Simulation summary

HSE06 predicts that CaPbGeO$_{4}$ [Fdd2, #43] (remark: doubtful: the cell and its end members may not have kept one structure) has an E$_{mix}$ (ref. Ca$_{2}$GeO$_{4}$ and Pb$_{2}$GeO$_{4}$, both Fddd) of 0.965 meV/atom.